Computed values

[HSE06] InGaZnO4 (IGZO) (P2/m), N_O-Li_Zn complex, Ga and Zn ordered in rows, charge +1, spin 1/2, on the O site with 2 Ga and 2 Zn at a mean 2.03 Å, about C1 symmetry, nucleus: O with 2 Ga at 1.89 to 1.90 Å, 1 Li at 2.00 Å and 1 Zn at 2.21 Å, 3.35 Å from the atom with the most spin (remark: this charge is never the stable one): p-orbital spin population in the atom's PAW sphere = 0.012 electrons